When Cu substituting for Si at the Σ5 (210)[001] symmetric tilt grain boundary in diamond-cubic Si (substituting for Si 0.8 Å from the boundary plane, charge 0, one solute atom per 0.99 nm²) is calculated with r²SCAN (remark: not checked against measurements), the segregation energy from a substitutional site in bulk Si (negative if bound) is -0.78 eV.